Calculated properties

r²SCAN run on Ru-doped Σ19(331)[1-10] symmetric tilt GB of fcc Cu, substituting for Cu on the boundary plane, one solute atom per 1.11 nm² (remark: this method missed its lab check) finished: energy change on moving the solute from a substitutional site in bulk Cu to the segregation site = 0.05 eV